r²SCAN gives TaBe₁₂(101) in #139 (remark: on the first side of (101), with the saddle 0.80 eV below the gas) a r²SCAN barrier height E_b for dissociative chemisorption of gaseous H₂ of 0 eV. r²SCAN predicts that CrMn₆SnN₂(001) in #123 (remark: on the Mn2N side of (001), next to Mn) has a r²SCAN barrier height E_b for dissociative chemisorption of gaseous H₂ of 0.683 eV, an E_ads(dissociated H₂, adjacent fragments, r2SCAN) of -0.48 eV and a transition-state energy E_TS for dissociative adsorption of H₂ (r²SCAN) of 0.68 eV.